First-principles data

Compound & Case & Functional & Remark & Initial-state contribution to the O 1s binding energy shift from the average over O atoms in the defect-free film [eV] & Change in the atom's initial-state O 1s binding energy on introducing the defect [eV] \\
\hline
amorphous InGaZnO4 (cooled at 3 K/ps) & O atom (bonded to 3 In; 3.94 Å from the defect) at interstitial H (charge -1; as H on metal; nearest metals In at 1.8 Å, Ga at 2.7 Å, Zn at 2.9 Å, Ga at 2.9 Å and In at 2.9 Å) & r2SCAN & not checked against measurements; a learned potential made the glass; usually not the lowest form at this charge; includes a lasting rearrangement of the glass; without the cell's charged background, about 0.2 eV higher per unit of positive charge; with the core hole its sign may differ & -0.21 & 0.20 \\